Computed values

| Crystal | Case | Theory | Remark | Result |
|---|---|---|---|---|
| 6-layer WS2 stacked AbA BcB AbA BcB CaC BcB from bottom to top | stacking sequence read from the bottom up, capital letters denote anions | optB86b-vdW | not checked against measurements | vertical distance between the adjacent surface atomic planes of layers 1 and 2, counted from the bottom 3.067 Å; vertical distance between the adjacent surface atomic planes of layers 2 and 3, counted from the bottom 3.066 Å; vertical distance between the adjacent surface atomic planes of layers 3 and 4, counted from the bottom 3.066 Å; vertical distance between the adjacent surface atomic planes of layers 4 and 5, counted from the bottom 3.065 Å; vertical distance between the adjacent surface atomic planes of layers 5 and 6, counted from the bottom 3.067 Å |
| 4-layer GaS with AbbA BccB CbbC AccA stacking | stacking sequence read from the bottom up, capital letters denote anions | rev-vdW-DF2 | not checked against measurements | vertical distance between the adjacent surface atomic planes of layers 1 and 2, counted from the bottom 3.110 Å; vertical distance between the adjacent surface atomic planes of layers 2 and 3, counted from the bottom 3.133 Å; vertical distance between the adjacent surface atomic planes of layers 3 and 4, counted from the bottom 3.110 Å |
| 6-layer MoS2 multilayer stacked AbA BcB CaC AbA BcB AbA from the bottom up | stacking sequence read from the bottom up, capital letters denote anions | r2SCAN+rVV10 | - | vertical distance between the adjacent surface atomic planes of layers 1 and 2, counted from the bottom 3.104 Å; vertical distance between the adjacent surface atomic planes of layers 2 and 3, counted from the bottom 3.094 Å; vertical distance between the adjacent surface atomic planes of layers 3 and 4, counted from the bottom 3.092 Å; vertical distance between the adjacent surface atomic planes of layers 4 and 5, counted from the bottom 3.094 Å; vertical distance between the adjacent surface atomic planes of layers 5 and 6, counted from the bottom 3.104 Å |
| a 6-layer stack of WSe2 in AbA CaC AbA BcB CaC AbA stacking | sites lettered from the bottom, anions in capitals | optB86b-vdW | not checked against measurements; sensitive to the choice of valence shells | vertical distance between the adjacent surface atomic planes of layers 1 and 2, counted from the bottom 3.198 Å; vertical distance between the adjacent surface atomic planes of layers 2 and 3, counted from the bottom 3.198 Å; vertical distance between the adjacent surface atomic planes of layers 3 and 4, counted from the bottom 3.198 Å; vertical distance between the adjacent surface atomic planes of layers 4 and 5, counted from the bottom 3.197 Å; vertical distance between the adjacent surface atomic planes of layers 5 and 6, counted from the bottom 3.197 Å |